At the RPBE level, lattice diffusion of C in Rh (remark: the same calculation in r2SCAN missed its lab check) shows a migration barrier of the interstitial C of 1.54 eV.
According to RPBE, C diffusion along the coincidence interface of Rh(111) with β-Si3N4(0001) (25:3 surface unit cells, twist angle 30°, in-plane strain in Si3N4 of 2% and 2%) (remark: the same calculation in r2SCAN missed its lab check; an idealized interface) has a C_i migration barrier, [-101] direction of 1.55 eV and a C_i migration barrier, [1-21] direction of 1.55 eV.
At the r2SCAN level, bulk diffusion of carbon in bcc tungsten (remark: this method missed its lab check) shows a migration barrier of the interstitial C of 1.61 eV.
According to RPBE, bulk diffusion of C in fcc Ag (remark: the same calculation in r2SCAN missed its lab check) has a migration barrier of the interstitial C of 0.71 eV.
According to r2SCAN, C diffusion along the coincidence interface of Rh(111) with Al-terminated α-Al2O3(0001) (3:1 surface unit cells, twist angle 30°, in-plane strain in Al2O3 of -2.2% and -2.2%) (remark: this method missed its lab check; an idealized interface; the cell's two interfaces act on each other across the thin layer) has a C_i migration barrier, [-101] direction of 1.24 eV and a C_i migration barrier, [1-21] direction of 1.24 eV.